{"compound": "Ru self-diffusion along the coincidence interface of Ru(0001) with TiN(001)", "system": "16:11 supercell match, relative rotation 4.3°, with the strain (3.1% and -0.2%) applied to TiN", "method": "RPBE", "remark": "the same calculation in r2SCAN missed its lab check; an idealized interface", "formation energy of the Ru vacancy [eV]": 0.44, "formation energy of the Ru self-interstitial [eV]": 3.47}
{"compound": "Ru self-diffusion along the Σ7 (21-30)[0001] symmetric tilt grain boundary in hcp Ru", "method": "RPBE", "remark": "the same calculation in r2SCAN missed its lab check", "formation energy of the Ru vacancy [eV]": 1.16, "formation energy of the Ru self-interstitial [eV]": 1.29}